Computed values

Compound; Case; Functional; Remark; Stable defect charge at EF − EV = 0, with EV that of a-In₂O₃ [e]; Stable charge state at the CBM of amorphous In₂O₃ [e]
an O vacancy with added 2 F near the interface of amorphous HfO2 on amorphous In2O3; 6.5 Å into the amorphous In2O3 from interface 1; TASK; "one site in one model; shallow levels aren't counted"; 1; 0.00